First-principles data

Compound & Case & Theory & Remark & Result \\
\hline
titanium–tin neutral-atom pair in isolation & lowest electronic state found, relative to the separate atoms & scalar-relativistic Hartree-Fock & not checked against measurements & interaction potential at an internuclear distance of 0.6 Å 1046.0 eV; interaction potential at an internuclear distance of 0.7 Å 605.3 eV; interaction potential at an internuclear distance of 0.8 Å 374.1 eV; interaction potential at an internuclear distance of 0.9 Å 243.8 eV; interaction potential at an internuclear distance of 1 Å 164.8 eV; interaction potential at an internuclear distance of 1.1 Å 113.3 eV \\
bare Ru(0001) vs. a-HfO$_2$ (6.7 OH/nm²) & initial uptake of tetrakis(tert-butoxo)hafnium after the inhibitor trimethoxy(propyl)silane (100 Pa; a full layer wherever it stays), precursor at 10 Pa & transition-state theory on optB88-vdW//r2SCAN+rVV10 (no better than guessing on published processes) & r2SCAN+rVV10 missed its lab check on sticking probabilities; first steps on ideal surfaces, not a film's selectivity; one patch of a glass that a learned potential made; this approach missed its lab check on selectivity; uptake on Ru(0001) may be too high & log10[uptake rate on Ru(0001) / uptake rate on HfO$_2$] at 150 °C 25.4 \\